Calculated properties

Within LAK on r2SCAN geometries, an In atom (bonded to 5 O; 3.73 Å from the defect) at an O vacancy holding two H (charge +2; as one H on metal and a hydroxyl; the missing O was bonded to 3 Ga; nearest metals Ga at 1.6 Å, Ga at 2.1 Å, Ga at 2.7 Å, Ga at 2.9 Å and In at 3.4 Å) in a-InGaZnO$_{4}$ model prepared by cooling at 3 K/ps (remark: such values missed their lab check, which had only other elements; a learned potential made the glass; includes a lasting rearrangement of the glass) is found to have a ¹¹⁵In quadrupolar coupling constant C_Q of -217 MHz.